Computed values

compound; symmetry; system; method; result
Ga6InNbNi8; Pm-3m; -; HSE; calculated E_g 0.00 eV
Cu2MoO4; P4/nbm; -; r²SCAN; "shear modulus μ 17 GPa; Young's modulus E 48 GPa"
Cu3PS4; I-42m; -; r2SCAN+rVV10; incompressibility 93 GPa
BeO9Si4; P42; -; r²SCAN; volume 12.6 Å³ per atom
GdZn3N16H32SeCl7; Pm; -; HSE; calculated smallest direct gap 4.43 eV
MnNiO4Zn; P4122; -; r2SCAN+U; ΔH_f -1.71 eV per atom
NiPt2; P-3m1; -; r2SCAN+rVV10; ΔH_f -0.13 eV per atom
GeHf2Rh7Sb5Ta4Te; P1; (100)-oriented surface; r²SCAN; surface energy γ 1.56 J/m²